| Formula | Space group | Case | Functional | Remark | Result |
|---|---|---|---|---|---|
| a-InGaO (In:Ga = 1:1) | - | O atom (of a hydroxyl; neighbours Ga at 1.94 Å (which has 4 O), In at 2.28 Å (6 O), In at 2.40 Å (4 O); H at 1.004 Å; 1.0 Å from the defect) at interstitial H (charge -1; as a hydroxyl; nearest metals Ga at 2.3 Å, Ga at 2.6 Å, In at 2.6 Å, Ga at 2.6 Å and In at 2.7 Å) | HSE06 ΔSCF on r2SCAN geometries | a learned potential made the glass; metals trap two of the electrons, and in HSE06 such forms are almost never as stable as charge +1; includes a lasting rearrangement of the glass; without the cell's charged background, about 0.2 eV higher per unit of positive charge | core-level O 1s binding-energy shift (relative to its element's mean in the defect-free film) 1.50 eV |
| an O vacancy near the interface of HfSiO4 on Si(001) | - | 0.9 Å into the amorphous HfSiO4 from interface 1, the upper (001) face of Si against HfSiO4, total charge +1, reaction: among the atoms of Si-H-Si, a step that breaks Si-H and forms Si-Si, O-Hf and O-H | r²SCAN | one path at one site in one model; not checked against measurements | reaction energy (final less initial state) -0.11 eV |
| In_6 on single-layer MoSe<sub>2</sub> | - | unreacted with the surface | PBEsol | the same calculation in r2SCAN+rVV10 missed its lab check; a larger cell may hold a lower, longer shape | energy of the heaped or upright form less the flat-lying form -0.25 eV |
| Nb | Im-3m | Ta migration by the vacancy mechanism, path: the lowest for long-range travel, on Nb's site, paired with a vacancy of Nb | PBEsol | an unconfirmed saddle | migration barrier 0.55 eV |
| pristine Si(100) in the p(2×2) asymmetric-dimer structure | - | band of the C-C stretch of CH3 bonded to C (mixed with the N-C stretch of CH2 bonded to C and N; the 3rd highest in wavenumber of 3 such; 2 modes per cell) at the reacting site after the step Hf(NEtMe)4 → Hf(NEtMe)3* + NEtMe*, 1.2 nm² cell | rev-vdW-DF2 | the product may have lower forms | mean length of the stretching bonds 1.527 Å |
| cluster of 4 Mg atoms on Ti(0001) | - | unreacted with the surface | PBEsol | the same calculation in r2SCAN+rVV10 missed its lab check; a larger cell may hold a lower, longer shape; the program warned about an electronic state; the slab's magnetism may be an artefact; the heaped form may be barely stable, or a saddle | energy of the heaped or upright form less the flat-lying form 1.43 eV |
| product complex for the gas-phase ligand-exchange reaction SiBr<sub>4</sub> + In(CH<sub>3</sub>)<sub>3</sub> → SiBr<sub>3</sub>CH<sub>3</sub> + In(CH<sub>3</sub>)<sub>2</sub>Br | - | singlet | ωB97X-D3(BJ) | - | In-Br distance (bond that the reaction forms) 2.52 Å; In-Br Mayer bond order (bond that the reaction forms) 0.83 |
| diffusion of the pair of substitutional S and a vacancy on Si sites along the coincidence interface of tetragonal MoSi2(110) with two sheets of graphene | - | matched at 4:13 surface cells, rotated by 13.9°, graphene strained by 2.1% and 1.8% | r2SCAN+rVV10 | the same calculation in r2SCAN missed its lab check; an idealized interface; may be too low, as the bulk's cell is small | segregation energy from the same defect in bulk MoSi2 (negative if bound) -2.19 eV |
| gaseous Mn(CF3)(CO)5 | - | name: pentacarbonyl(trifluoromethyl)manganese | B2GP-PLYP-D3(BJ)//ωB97X-D3(BJ) | not checked against measurements; the double hybrid and the other functionals disagree | vertical ionization energy 10.08 eV; adiabatic ionization energy 9.96 eV |
| clean, distorted cubic TaN(100) surface | - | Hf atom (bonded to 4 N, and to N of the surface) of intact adsorbed Hf(NEtMe)4, coverage 0.65 per nm² | r2SCAN ΔSCF on r2SCAN+rVV10 geometries | not checked against measurements; the thin slab distorts; the surface is metastable, as it has a lower form; the slab is probably too thin, so it may be 0.4 eV off; less sure for a transition metal in a compound | core-level Hf 4f7/2 binding-energy shift (relative to Hf bonded to 4 N in gaseous Hf(NEtMe)4, after adding the adsorbate-free surface's work function) -0.96 eV; initial-state part of the Hf 4f7/2 shift (relative to Hf bonded to 4 N in gaseous Hf(NEtMe)4, after adding the adsorbate-free surface's work function) 1.65 eV; final-state (screening) part of the Hf 4f7/2 shift (relative to Hf bonded to 4 N in gaseous Hf(NEtMe)4, after adding the adsorbate-free surface's work function) -2.61 eV |
| Cl/Cu(110) at a coverage of 8.4 atoms/nm² | - | recoil ejection of CuCl from the surface, kick along the outward normal to the group CuCl as a whole with ligands that it shared with its neighbours, which has 7 Cu-Cu, 1 Cu-Cl and 2 Cl-Cu bonds to the surface and whose Cu lies 1.82 Å below the highest atom, 0.72 nm² cell at 0 K | RPBE on r2SCAN geometries | the same calculation in r2SCAN missed its lab check on differences between elements' cohesive energies | frozen-atom removal energy (to take neutral CuCl far away with every atom frozen) 2.29 eV |
| gaseous SbCl3(NMe3)⁺ | - | doublet, in loosely held pieces, cation of: trichloro(trimethylamine)antimony | ωB97X-D3(BJ) | - | shortest Sb-Cl distance 2.331 Å; Sb-N distance 4.453 Å |
| TaTiN<sub>2</sub> | I4<sub>1</sub>/amd | bound H–vacancy pair, with the vacancy on the Ta site,, H next to 1 N, one Ti atom moved from its own site to a site of Ta, including the vacancy's formation, H taken from H2 gas, removed Ta referred to the pure element | r2SCAN+rVV10 on rescaled r2SCAN geometries | not checked against measurements; the real crystal is probably full of vacancies, unlike this ideal one | solution energy (without zero-point energy) 0.38 eV; solution energy (with zero-point energy from r2SCAN) 0.55 eV |
| beta-Si<sub>3</sub>N<sub>4</sub> (0001) (clean surface) | - | surface N atom (bonded to 2 Si, and to Pt of the adsorbate; 0.1 Å below the adsorbate-free surface's top heavy atom) beside intact adsorbed Pt(MeCp)Me3, coverage 0.67 per nm² | r2SCAN+rVV10 | the surface is metastable, as it has a lower form; partly dissociated, with a bond stretched by over 18%; at best metastable, as a reacted form is lower | shortest bond length N-Si 1.68 Å; longest bond length N-Si 1.71 Å; bond length N-Pt (to the adsorbate) 2.30 Å |
| amorphous In-Ga-Zn-O (In:Ga:Zn = 1:3:2) | - | 96 O atoms, defect-free, quenched sample 8 | HSE06 on r2SCAN geometries | such values missed their lab check; a learned potential made the glass | mean size of the quadrupole coupling C_Q of ¹⁷O (over all) 4.27 MHz; mean size of the quadrupole coupling C_Q of ¹⁷O (over the 66 bonded to 3 metals) 4.95 MHz; mean size of the quadrupole coupling C_Q of ¹⁷O (over the 29 bonded to 4 metals) 2.72 MHz |
| bare TiN(100) | - | ordered monolayer of the phosphonic acid C11H25O4P (R-PO(OH)2 → RPO3H* + ½ H2, R = 11-hydroxyundecyl), 4.48 molecules per nm², 2 per cell | optB88-vdW on rev-vdW-DF2 geometries | this kind of calculation missed its lab check; such changes were mostly too negative; noisy by about 0.05 eV | change in work function on coating 0.93 eV |